PBEsol on HSE06 geometries predicts that Ba on Hf's site next to W on Hf's site in monoclinic HfO2 (P21/c) (charge -2, spin 1, about C1 symmetry, nucleus: Ba with 8 O at 2.35 to 3.34 Å, part of the defect, 3.38 Å from the atom with the most spin) has a C_Q(¹³⁷Ba) of 115 MHz and a Voronoi spin population of the atom of 0.002 electrons.